orthorhombic ScSi2 in Cmcm, orthorhombic was studied in DFT-r2SCAN, where its DOS near EF (about ±0.2 eV) equals 0.351 states/eV per atom.
monoclinic Ta2VMnCo2 in C2/m, monoclinic was studied in DFT-r2SCAN (remark: doubtful), where its a-axis lattice constant equals 8.262 Å, its b-axis lattice constant equals 4.942 Å, its cell parameter along the c axis equals 4.766 Å, its theoretical density equals 12.09 g/cc, its average nearest-neighbour interatomic distance equals 2.528 Å and its β angle of the conventional unit cell equals 124.3 deg.